| crystal | space group | functional | result |
|---|---|---|---|
| AgMnCr4S8 | F-43m | r2SCAN | imaginary part of the interband dielectric function at 0.5 eV 16; imaginary part of the interband dielectric function at 0.75 eV 4.3; imaginary part of the interband dielectric function at 1 eV 1.8; imaginary part of the interband dielectric function at 1.25 eV 2.8; imaginary part of the interband dielectric function at 1.5 eV 2.1; imaginary part of the interband dielectric function at 2 eV 5.3 |
| Fr2TlBr4 | I4/mmm | r²SCAN+rVV10 | imaginary part of the interband dielectric function at 3 eV 0.57; imaginary part of the interband dielectric function at 5 eV 0.27 |
| BaNi2Sb2 | I4/mmm | r2SCAN | imaginary part of the interband dielectric function at 0.5 eV 21; imaginary part of the interband dielectric function at 0.75 eV 25; imaginary part of the interband dielectric function at 1 eV 30; imaginary part of the interband dielectric function at 1.25 eV 24; imaginary part of the interband dielectric function at 1.5 eV 12; imaginary part of the interband dielectric function at 2 eV 8.8 |
| ScAuIn2 | P4/mmm | r2SCAN | imaginary part of the interband dielectric function at 0.5 eV 29; imaginary part of the interband dielectric function at 0.75 eV 37; imaginary part of the interband dielectric function at 1 eV 32; imaginary part of the interband dielectric function at 1.25 eV 21; imaginary part of the interband dielectric function at 1.5 eV 23; imaginary part of the interband dielectric function at 2 eV 24 |
| SmOsSi3 | I4mm | r2SCAN | imaginary part of the interband dielectric function at 3 eV 15; imaginary part of the interband dielectric function at 5 eV 10 |
| NiIr5Ga6 | P2/m | r2SCAN | imaginary part of the interband dielectric function at 3 eV 12; imaginary part of the interband dielectric function at 5 eV 7.4 |
| SrAg3Au2 | P6/mmm | r2SCAN | imaginary part of the interband dielectric function at 3 eV 2.9; imaginary part of the interband dielectric function at 5 eV 4.3 |
| Mg3Ga7 | C2/m | r2SCAN | imaginary part of the interband dielectric function at 0.5 eV 188; imaginary part of the interband dielectric function at 0.75 eV 115; imaginary part of the interband dielectric function at 1 eV 90; imaginary part of the interband dielectric function at 1.25 eV 60; imaginary part of the interband dielectric function at 1.5 eV 40; imaginary part of the interband dielectric function at 2 eV 22 |